{"compound": "AlN", "space_group": "P63mc", "system": "I1 stacking fault on (0001), with 2×10²⁰ free holes per cm³", "method": "PBEsol on r2SCAN geometries", "remark": "not checked against measurements", "fault energy per unit area [mJ/m²]": 96.5}
{"compound": "intermetallic CuPd", "space_group": "Pm3̄m", "system": "antiphase boundary on (112), fault vector 1/2[111̄]", "method": "LDA on r2SCAN geometries", "remark": "the same calculation in r2SCAN missed its lab check", "fault energy per unit area [mJ/m²]": 208}
{"compound": "Si", "space_group": "Fd3̄m", "system": "coherent twin boundary on (111), stretched by 3% perpendicular to the plane, with the work term for that constant stress included", "method": "r2SCAN", "remark": "not checked against measurements", "fault energy per unit area [mJ/m²]": 10.0}
{"compound": "the intrinsic stacking fault on (111) in a random zinc-blende Cd0.25Zn0.75Te alloy", "system": "without segregation", "method": "r2SCAN", "remark": "this method missed its lab check", "γSF [mJ/m²]": 17.7}
{"compound": "BN", "space_group": "P6₃mc", "system": "inclusion of four cubically stacked layers on (0001), for the pair of bounding faces", "method": "HSE06 on r2SCAN geometries", "remark": "not checked against measurements", "fault energy per unit area [mJ/m²]": -455}
{"compound": "Hf", "space_group": "P6₃/mmc", "system": "extrinsic stacking fault on (0001)", "method": "PBEsol on r2SCAN geometries", "remark": "not checked against measurements", "fault energy per unit area [mJ/m²]": 452}
{"compound": "GaN", "space_group": "P63mc", "system": "inclusion of four cubically stacked layers on (0001), both faces together", "method": "r2SCAN", "remark": "not checked against measurements", "fault energy per unit area [mJ/m²]": 107, "unrelaxed fault energy [mJ/m²]": 108}
{"compound": "SiC", "space_group": "F4̄3m", "system": "antiphase boundary on (110), hole-doped to 10×10²⁰ free carriers/cm³, after lateral sliding from ideal registry", "method": "PBEsol on r2SCAN geometries", "remark": "not checked against measurements", "fault energy per unit area [mJ/m²]": 1748}